DFT results

r2SCAN run on orthorhombic Ba2 Cd1 Se3 (space group Pnma) finished: theoretical density = 5.45 g/cm3, energy relative to competing phases = -16 meV per atom, cohesive energy (E_coh) = 3.98 eV per atom
r²SCAN+D4 run on tetragonal Bi2 Te1 (space group P4/nmm) finished: theoretical density = 8.50 g/cm3, energy relative to competing phases = 71 meV per atom, electronic DOS g(E_F) = 0.18 per eV per atom